PBEsol run on PtPbSTe in R3m, rhombohedral finished: mean atomic volume = 23.6 Å3/atom
PBEsol run on WMoN2 in P3m1, +3% biaxial strain in the (0001) plane finished: density of states within about 0.4 eV of the Fermi energy = 0.395 states/eV per atom, strain energy = 38.62 meV per atom, mean biaxial stress (tension positive) = 19.85 GPa
PBE run on Ru2CoPdSi8 in R-3m, rhombohedral finished: mean atomic volume = 14.8 Å3/atom
PBE run on CuAlCr4S8 in F-43m, cubic, (111)-plane biaxial strain: +0.5% (remark: doubtful: the gap is so narrow that the bands may be crossed or inverted) finished: calculated band gap = 0.10 eV
LAK run on Cs4CdNi3F12 in R-3m, rhombohedral finished: total magnetic moment per atom = 0.30 μ_B/atom
PBEsol run on CsRbCl2 in P-3m1, trigonal finished: lowest Γ-point phonon frequency excluding acoustic modes (imaginary reported as negative) = 47.57 cm^-1, average ε_∞ = 2.470
r2SCAN run on ScTeCl, two-dimensional crystal, uniaxial strain ε_yy = +2.4%, y in-plane and ⊥ shortest lattice vector (remark: without LO-TO splitting) finished: maximum zone-center phonon frequency (no LO-TO splitting) = 451 cm^-1
PBEsol run on NaGaZr2O6 in P4/mmm, tetragonal finished: ρ_calc = 4.538 g/cm^3, mean nearest-neighbor separation = 2.194 Å, cell parameter a = 4.073 Å, cell parameter along the c axis = 8.188 Å, mean bond length between the Ga site and its 12 nearest neighbours = 2.744 Å
PBEsol run on Zr3HfO8 in Pmm2, orthorhombic, +2% [001] uniaxial strain finished: mean atomic volume = 11.2 Å3/atom
PBE run on MgPbO2 in P4mm finished: electron effective mass m* = 0.58 m0
PBE+U run on PbSiCO in P3m1, trigonal (remark: doubtful) finished: mean Fermi speed = 2.033 10⁵ m/s
PET-OMat-S (machine-learned potential) run on epsilon-iron monosilicide in P213, cubic finished: lowest Γ-point phonon frequency excluding acoustic modes (imaginary reported as negative) = 208.4 cm^-1